Simulation summary

1. C (space group Fd3̄m), Mg_C–O_C center, charge +1, spin 3/2, about Cs symmetry, nucleus: C with 4 C at 1.53 to 1.55 Å, 2.33 Å from the atom with the most spin, mean of 2 alike: HSE (remark: the ground state is unsure) isotropic HFCC for ¹³C 13.8 MHz, axial component b of the carbon-13 hyperfine tensor (A∥ = a + 2b) 1.85 MHz, Voronoi atomic spin population ρ 0.043 electrons, s contribution to the site's PAW-sphere spin magnetisation 0.006 electrons, N_p↑ − N_p↓ in the atom's PAW sphere 0.025 electrons
2. amorphous In-Zn oxide (In:Zn = 5:1), In atom (with a share of the trapped electrons; neighbours O at 2.06, 2.06, 2.15 and 2.41 Å; nearest metal In at 2.83 Å; 4.22 Å from the defect) at interstitial H (charge -1; as a hydroxyl; nearest metals In at 2.6 Å, In at 3.0 Å, In at 3.0 Å, In at 3.3 Å and In at 3.3 Å): r2SCAN ΔSCF (remark: not checked against measurements; a learned potential made the glass; the structure isn't a minimum in HSE06; it may ionize in a larger cell; metals trap two of the electrons, and in HSE06 such forms are almost never as stable as charge +1; includes a lasting rearrangement of the glass; without the cell's charged background, about 0.2 eV higher per unit of positive charge) In 3d core-level binding energy shift relative to the In average in the defect-free film -0.55 eV
3. β-Si₃N₄(0001) (NH₂: 6.0 nm⁻², NH: 6.0 nm⁻²), band of the antisymmetric Si-N stretch of NH bonded to two Si (one mode per cell) at the reacting site after the step N-H* + MoCl5 → N-MoCl4* + HCl, cell area 1.5 nm²: GGA-PBEsol (remark: such values missed their lab check in r2SCAN+rVV10; other bonds also changed, which the equation doesn't show; the product may have lower forms; less sure, as it couples to atoms that were held) harmonic vibrational frequency 913 cm⁻¹
4. m-phase ZrO₂ (P21/c) containing lanthanum at 9.38% and vanadium at 9.38% of all cations, zero stress, one Zr₂₆La₃V₃O₆₄ special quasirandom structure (SQS): r²SCAN average clamped static dielectric constant 25.2, smallest principal value of ε_r^S (static) 19.9, median principal value of the static relative permittivity tensor, constant strain 26.6, largest principal static relative permittivity ε^S 29.2
5. diamond cubic Si (space group Fd3̄m), Au substitutional complexed with a vanadium interstitial defect, charge +1, spin 1/2, about C2v symmetry, nucleus: Si with 4 Si at 2.36 to 2.37 Å, 4.73 Å from the atom with the most spin, mean of 2 alike: r2SCAN on HSE06 geometries (remark: the ground state is unsure; may be spin-contaminated) Voronoi atomic spin population ρ -0.034 electrons
6. B4 OZn, vanadium dopant on a Zn site, overall spin moment 0 μB when the defect charge is +3, 1 μB when it is +2: r²SCAN ΔQ (+3/+2) 2.07 amu^½ Å, max. atomic displacement, +3/+2 0.09 Å
7. α-cristobalite SiO2(101) with 4.9 single silanols per nm², reaction O-Sb(OEt)2* + Te(SiMe3)2 → O-Sb(OEt)(Te(SiMe3))* + SiMe3(OEt) (ligand swap with a co-reactant; following O-H* + Sb(OEt)3 → O-Sb(OEt)2* + EtOH; the grafted Sb is bonded to one O of the surface), 1.63 nm² cell: HSE06-D3(BJ)//r2SCAN+rVV10 (remark: not checked against measurements) E_a from the adsorbed state 0.93 eV, E_TS − E(separated reactants) 0.00 eV, reverse barrier height with respect to the products in their adsorbed state 0.84 eV
8. H₂O* dissociation to OH* + H* on PF₃/Mo(110) with 3.6 PF₃ species/nm², surface cell area 1.12 nm²: RPBE//rev-vdW-DF2 forward barrier E_a,fwd, referenced to the adsorbed reactant 0.32 eV, E_TS − E(separately adsorbed products) 1.47 eV, coverage-induced shift of the transition-state energy from its clean-surface value, both relative to the gas phase -0.46 eV